At the HSE12 level, a 2D slab of Sr2SeBr2 [R-3m, #166] (number of layers: 3) shows a computed E_gap of 4.75 eV.
According to LDA, VOF [Pnma] has a computed E_gap of 0.00 eV.
According to HSE12s, the (110) surface of RhCo [I41/amd] (10.2 Å film) has a computed E_gap of 0.00 eV.
At the HISS level, Sc5Bi [Cmmm] shows a computed E_gap of 0.00 eV.
At the r²SCAN-L level, a 2D slab of As2OS2 [P1, #1] (number of layers: 2) shows a computed E_gap of 1.80 eV.
According to HSE06@PBE, a 2D slab of ordered Sb2Se1.5Te1.5 [Cm, #8] (number of layers: 2) has a computed E_gap of 0.61 eV. In experiments on bulk Sb2Se1.5Te1.5 (alloy), the optical gap is 0.09 eV (optical properties).
According to HSE06@PBE, pyrite-type ruthenium disulfide(110) surface (7.9 Å thick) has a computed E_gap of 0.62 eV. In experiments on bulk RuS2 (laurite, Pa-3), the band gap is 1.4 eV (approximate value).
According to rev-vdW-DF2, a 2D slab of BiSbS2I2 [Pmn2_1, #31] (number of layers: 2) has a computed E_gap of 1.51 eV.
According to LDA, Pd2PtCu2 [Pm] has a computed E_gap of 0.00 eV.
According to HSE06, Zr3Ir2RhAl3(10-10) surface [P-62m, #189] (18.3 Å thick) has a computed E_gap of 0.00 eV.
According to WC, Ta3Au2(001) surface [I4/mmm, #139] (15.2 Å thick) has a computed E_gap of 0.00 eV.
At the HSE06 level, Hf3RuZn2(110) surface [P4/mmm, #123] (4.6 Å thick) shows a computed E_gap of 0.00 eV.
At the HISS level, Ti2Te3 [C2/m, #12] (remark: doubtful) shows a computed E_gap of 0.24 eV.
According to HSEsol, Sr2SnS3(001) surface [C2/c, #15] (4.0 Å thick) has a computed E_gap of 1.54 eV.
According to PBEsol, CaPb2 [Pnma] has a computed E_gap of 0.00 eV.
According to HISS, MgCdZn2Se4 [Cm] has a computed E_gap of 2.66 eV.
At the r2SCAN level, Ba3Ti2MnO9 [P-3m1] shows a computed E_gap of 1.85 eV.
According to r²SCAN+rVV10, the (100) surface of Ni3Fe [P4/nmm] (7.3 Å film) has a computed E_gap of 0.00 eV.
According to HSE06, a thin film exposing the (101) face of Ca5Ag4Zn (~7 Å thick ({510} of the parent cubic lattice), outermost Ag replaced by Cu) has a computed E_gap of 0.00 eV.
At the HSE12 level, ordered InAs0.4Sb0.6(010) surface [Cm, #8] (6.7 Å thick) shows a computed E_gap of 0.96 eV. When bulk InAs0.4Sb0.6 (alloy, F-43m) is measured, the optical gap is 0.1 eV (298 K, approximate composition of gap minimum; may be raised by Moss-Burstein shift, optical absorption).
According to PBEsol+D3(BJ), ordered CdSe0.5Te0.5(100) surface [P4/nmm, #129] (6.2 Å thick) has a computed E_gap of 0.00 eV.
According to LDA, MgZn2Se2Te(010) surface [Cm, #8] (8.3 Å thick) has a computed E_gap of 1.96 eV.
At the HSE06 level, Mg2Ir3Sb(10-10) surface [P-3m1, #164] (7.7 Å thick) shows a computed E_gap of 0.00 eV.
At the r2SCAN level, NbCo4Al5 [P4/mmm, #123] shows a computed E_gap of 0.00 eV.